Within RPBE, the (011) facet of Mg₆Cr₂RhV₉O₂₄ (C2/m) is found to have an adsorption energy of CO by RPBE of -2.43 eV.